Computed values

ωB97X-D3(BJ) gives gaseous AsOBr3⁺ (doublet, cation of: tribromooxoarsenic) an As partial atomic charge (Hirshfeld) of 0.49 e, an O partial atomic charge (Hirshfeld) of -0.05 e, a minimum Hirshfeld atomic charge q(Br) of 0.18 e, a highest q_Hirshfeld among the Br atoms of 0.20 e, an integrated spin density on the As atom (Hirshfeld partitioning) of 0.03 and an integrated spin density on the O atom (Hirshfeld partitioning) of 0.89.
ωB97X-D3(BJ) gives gaseous AsCl⁻ (doublet, anion of: arsenic monochloride) an As partial atomic charge (Hirshfeld) of -0.62 e, a Cl partial atomic charge (Hirshfeld) of -0.38 e, an integrated spin density on the As atom (Hirshfeld partitioning) of 0.93 and an integrated spin density on the Cl atom (Hirshfeld partitioning) of 0.07.
ωB97X-D3(BJ) predicts that gaseous AsH2(OMe) (name: methoxyarsine) has an As partial atomic charge (Hirshfeld) of 0.23 e, a Hirshfeld net atomic charge of each hydrogen atom bonded only to the central arsenic atom of -0.03 e and a methoxo ligand charge (Hirshfeld) of -0.17 e.
ωB97X-D3(BJ) gives gaseous AsH2(NHMe)⁺ (doublet, cation of: (methylamino)arsine) an As partial atomic charge (Hirshfeld) of 0.47 e, a Hirshfeld net atomic charge of each hydrogen atom bonded only to the central arsenic atom of 0.06 e, a Hirshfeld charge on the methylamido ligand of 0.41 e, an integrated spin density on the As atom (Hirshfeld partitioning) of 0.29, a Hirshfeld Nα − Nβ for each terminal H on the central As of 0.05 and a Hirshfeld spin population on the methylamido ligand of 0.62.
ωB97X-D3(BJ) predicts that gaseous As(vinyl)⁺ (doublet, cation of: vinylarsenic) has an As partial atomic charge (Hirshfeld) of 0.68 e, a vinyl ligand charge (Hirshfeld) of 0.33 e, an integrated spin density on the As atom (Hirshfeld partitioning) of 0.93 and a Hirshfeld spin population on the ethenyl ligand of 0.07.
ωB97X-D3(BJ) gives gaseous AsI⁺ (doublet, cation of: arsenic monoiodide) an As partial atomic charge (Hirshfeld) of 0.59 e, an I partial atomic charge (Hirshfeld) of 0.41 e, an integrated spin density on the As atom (Hirshfeld partitioning) of 0.84 and an integrated spin density on the I atom (Hirshfeld partitioning) of 0.16.
ωB97X-D3(BJ) gives gaseous AsI⁻ (doublet, anion of: arsenic monoiodide) an As partial atomic charge (Hirshfeld) of -0.61 e, an I partial atomic charge (Hirshfeld) of -0.39 e, an integrated spin density on the As atom (Hirshfeld partitioning) of 0.91 and an integrated spin density on the I atom (Hirshfeld partitioning) of 0.09.
ωB97X-D3(BJ) gives gaseous AsOCl (name: chlorooxoarsenic) an As partial atomic charge (Hirshfeld) of 0.49 e, an O partial atomic charge (Hirshfeld) of -0.34 e and a Cl partial atomic charge (Hirshfeld) of -0.15 e.
ωB97X-D3(BJ) predicts that gaseous As(CF3) (name: (trifluoromethyl)arsenic) has an As partial atomic charge (Hirshfeld) of 0.15 e, a Hirshfeld charge on the CF₃ group of -0.15 e, an integrated spin density on the As atom (Hirshfeld partitioning) of 1.86 and a Hirshfeld ρ_spin(CF3) of 0.14.
ωB97X-D3(BJ) gives gaseous AsMe2Ph⁺ (doublet, cation of: dimethyl(phenyl)arsine) an As partial atomic charge (Hirshfeld) of 0.49 e, a Hirshfeld charge on each CH3 ligand of 0.13 e, a Hirshfeld charge on the phenyl ligand of 0.24 e, an integrated spin density on the As atom (Hirshfeld partitioning) of 0.62, a Hirshfeld fragment spin population per methyl ligand of 0.09 and a Hirshfeld spin population on the phenyl ligand of 0.21.
ωB97X-D3(BJ) gives gaseous AsCl2(OEt) (name: dichloro(ethoxy)arsine) an As partial atomic charge (Hirshfeld) of 0.41 e, a net charge on each Cl atom from Hirshfeld population analysis of -0.15 e and a Hirshfeld fragment charge of the ethoxido ligand of -0.12 e.
ωB97X-D3(BJ) predicts that gaseous AsH2(SH)⁺ (doublet, cation of: (sulfanyl)arsine) has an As partial atomic charge (Hirshfeld) of 0.48 e, a Hirshfeld net atomic charge of each hydrogen atom bonded only to the central arsenic atom of 0.09 e, a q_Hirshfeld(SH) of 0.35 e, an integrated spin density on the As atom (Hirshfeld partitioning) of 0.51, a Hirshfeld Nα − Nβ for each terminal H on the central As of 0.04 and a Hirshfeld spin population on the sulfanyl ligand of 0.39.
ωB97X-D3(BJ) predicts that gaseous AsCl2(OEt)⁺ (doublet, cation of: dichloro(ethoxy)arsine) (remark: the ion is at best metastable) has an As partial atomic charge (Hirshfeld) of 0.63 e, a minimum Hirshfeld atomic charge q(Cl) of 0.10 e, a highest q_Hirshfeld among the Cl atoms of 0.11 e, a Hirshfeld fragment charge of the ethoxido ligand of 0.16 e, an integrated spin density on the As atom (Hirshfeld partitioning) of 0.43 and a lowest integrated spin density on a single Cl atom (Hirshfeld partitioning) of 0.16.
ωB97X-D3(BJ) predicts that gaseous AsH2Ph⁺ (doublet, cation of: phenylarsine) has an As partial atomic charge (Hirshfeld) of 0.46 e, a Hirshfeld net atomic charge of each hydrogen atom bonded only to the central arsenic atom of 0.07 e, a Hirshfeld charge on the phenyl ligand of 0.40 e, an integrated spin density on the As atom (Hirshfeld partitioning) of 0.56, a Hirshfeld Nα − Nβ for each terminal H on the central As of 0.04 and a Hirshfeld spin population on the phenyl ligand of 0.35.
ωB97X-D3(BJ) predicts that gaseous AsCl2⁻ (singlet, anion of: arsenic dichloride) (remark: a ground state's spin is unsure) has an As partial atomic charge (Hirshfeld) of -0.32 e and a net charge on each Cl atom from Hirshfeld population analysis of -0.34 e.
ωB97X-D3(BJ) gives gaseous As(O)H⁺ (doublet, rearranged, cation of: hydridooxoarsenic) an As partial atomic charge (Hirshfeld) of 0.88 e, an O partial atomic charge (Hirshfeld) of -0.14 e, a H partial atomic charge (Hirshfeld) of 0.27 e, an integrated spin density on the As atom (Hirshfeld partitioning) of 0.91, an integrated spin density on the O atom (Hirshfeld partitioning) of 0.08 and an integrated spin density on the H atom (Hirshfeld partitioning) of 0.02.